Compound & System & Theory & Remark & Quadrupole coupling C_Q of ⁶⁷Zn [MHz] \\
\hline
non-crystalline Ga-Zn oxide of metal composition Ga:Zn = 1:2 & Zn atom (bonded to 3 O; 2.41 Å from the defect) at an O vacancy (charge +2; the missing O was bonded to 4 Zn; nearest metals Zn at 1.9 Å, Zn at 2.1 Å, Zn at 2.4 Å, Zn at 3.0 Å and Zn at 3.3 Å) & LAK on r2SCAN geometries & such values missed their lab check; a learned potential made the glass; the sign means little, as η is near 1 & 46.1 \\